step Ir(acac)3* → Ir(CH3C(O)CC(CH3)O)(acac)2* + H* on the (111) face of iridium precovered by 3.1 C2H5 adsorbates per nm², 1.61 nm² cell, acac: acetylacetonate by harmonic transition-state theory on r²SCAN+rVV10//rev-vdW-DF2 (remark: the same calculation in rev-vdW-DF2 missed its lab check on clean surfaces' barriers; the barrier may be too high, as the path starts above the reactants' lowest state; may be too fast, as any rise to the separated fragments isn't counted) → log10 of the rate constant of the forward reaction in s⁻¹ at 200 °C 7.2, log10 of the rate constant of the forward reaction in s⁻¹ at 300 °C 8.1, log10 of the rate constant of the forward reaction in s⁻¹ at 400 °C 8.8
the reaction Rh(acac)(cod)* → Rh(cyclo[CH2CH2CHCHCH2CHCHCH])(acac)* + H* on Rh(211) precovered with 7.3 CO per nm², 1.78 nm² cell, acac: acetylacetonate, cod: 1,5-cyclooctadiene by harmonic transition-state theory on rev-vdW-DF2 (remark: this method missed its lab check on clean surfaces' barriers; may be too fast, as any rise to the separated fragments isn't counted) → log10 of the rate constant of the forward reaction in s⁻¹ at 200 °C -0.9, log10 of the rate constant of the forward reaction in s⁻¹ at 300 °C 1.3, log10 of the rate constant of the forward reaction in s⁻¹ at 400 °C 2.9
reaction MoH2(EtCp)2* → MoH2(cyclo[C(CHCH3)CHCHCHCH])(EtCp)* + H* on Mo(110) precovered with 1.7 (EtCp) per nm², lateral cell area: 1.75 nm² by harmonic transition-state theory on optB88-vdW//rev-vdW-DF2 (remark: the same calculation in rev-vdW-DF2 missed its lab check on clean surfaces' barriers; an adsorbate's ring lies on the surface, and has nearly left its metal; may be too fast, as any rise to the separated fragments isn't counted) → log10 of the rate constant of the forward reaction in s⁻¹ at 200 °C 5.5, log10 of the rate constant of the forward reaction in s⁻¹ at 300 °C 6.8, log10 of the rate constant of the forward reaction in s⁻¹ at 400 °C 7.7
the reaction Ru(dmbd)(CO)3* → Ru(dmbd)(CO)2* + CO* on Ru(0001) precovered with 10.1 H per nm², 1.59 nm² cell, dmbd: 2,3-dimethylbutadiene by harmonic transition-state theory on r²SCAN+rVV10//rev-vdW-DF2 (remark: the same calculation in rev-vdW-DF2 missed its lab check on clean surfaces' barriers; a ligand is bound by another atom than usual; the search may have missed a lower arrangement of the layer; may be too fast, as any rise to the separated fragments isn't counted) → log10 of the rate constant of the forward reaction in s⁻¹ at 200 °C 11.8, log10 of the rate constant of the forward reaction in s⁻¹ at 300 °C 12.1, log10 of the rate constant of the forward reaction in s⁻¹ at 400 °C 12.2